First-principles data

We ran HSE06 on interstitial O near the a-HfO2/a-In3GaZn2O8 interface (d = 5.9 Å from interface 1 into a-HfO2, first shell: 2 Hf / 1 O (charge +2), 3 Hf (charge -2)) (remark: one site in one model; a metastable level; the glass itself may hold the carrier; includes a wider rearrangement of the stack; the defect moves or rebonds away from this site; not converged with the cell's size; this method missed its lab check) and found that its transition level above valence band of amorphous In3GaZn2O8 (+2/+1) is 2.02 eV, its transition level below conduction band of amorphous In3GaZn2O8 (+2/+1) is 0.24 eV, its transition level above valence band of amorphous HfO2 (+2/+1) is 2.49 eV and its transition level below conduction band of amorphous HfO2 (+2/+1) is 3.06 eV. When an O vacancy with added H near the interface of amorphous Al2O3 on amorphous In3GaZn2O8 (2.6 Å into the amorphous In3GaZn2O8 from interface 1) is calculated with r2SCAN (remark: one site in one model; one charge is only metastable; the passivant doesn't stay bonded at the defect; includes a wider rearrangement of the stack; its depth differs with its charge; the same calculation in HSE06 missed its lab check), the transition level above valence band of amorphous In3GaZn2O8 (+3/+2) is 2.27 eV.